First-principles data

Formula; Space group; System; Functional; Remark; Total spin magnetic moment of the cell [Bohr magnetons]; Largest local spin magnetic moment μ_spin [Bohr magnetons]
Al2 In1 N4 Y1; No. 111; V_{Y}⁰ center, 32-site supercell; r2SCAN+rVV10; -; 3; 0.483
rhombohedral lanthanum ferrite; -; V_{La}⁰ center, 30-site supercell; LDA; -; 1; 3.736
ordered W₀.₅Mo₀.₅Se₂; No. 187; Bi_{Se} center (next to 3 W), on 1 of 16 sublattice sites; PBE+D3(BJ); doubtful: the moment doesn't fit the electron count, so bands are partly filled on this k-mesh; 0.707; 0.068
ScSi2NbO8; I-4m2; Ga substituting for Si (site 2 of 2), 1 in 6; PBE; doubtful: the moment doesn't fit the electron count, so bands are partly filled on this k-mesh; 0.614; 0.041